First-principles data

Formula	Space group	System	Functional	Remark	Volume [Å³/atom]
LaAu	Cmcm	-	vdW-DF2	-	30
Ag$_5$AuIn$_2$	C222, orthorhombic	+1.6% uniaxial strain along [010]	DFT (PBEsol)	-	18
HfMnP	P4/nmm	-	DFT (PBE)	-	14
MgZnSe2	R3m	+0.75% biaxial strain in the (0001) plane	DFT (LDA)	-	24
LaTi$_2$BiO$_6$	R32, rhombohedral	+0.8% biaxial strain in the (0001) plane	SevenNet-l3i5 (machine-learned potential)	-	12
AlB$_3$As$_4$	Pmm2, orthorhombic	-	r²SCAN+D3(BJ)	-	20
Ta3MnAl2B	Fd-3m	-	DFT (PBE)	-	15
CdCo$_3$O$_4$	Cm, monoclinic	-	DFT (PBEsol)	not the ground state	12
HfSi$_3$O$_8$	Cmmm, orthorhombic	-	RPBE	-	9
TaNb$_2$AsO$_{10}$	Pm, monoclinic	-	DFT (PBEsol)	-	13
ordered Ni$_3$Ge$_{0.5}$Si$_{0.5}$	P4/mmm, tetragonal	-1% uniaxial strain along [001]	DFT (PBE)	-	11
CaCdAsI	Pmm2, orthorhombic	-	DFT (PBEsol)	-	37
PbCdS$_2$	R3m, rhombohedral	-	PET-OMat-S (machine-learned potential)	-	31
BiSbSe3	R3m	at 8 GPa	DFT (r2SCAN)	-	24
ordered CuZnAs$_{0.25}$P$_{0.75}$	P$\bar{4}$3m, cubic	-1.5% biaxial strain in the (001) plane	DFT (LDA)	-	14
AgIn$_2$N	P4/mmm, tetragonal	-	DFT (PBEsol)	-	24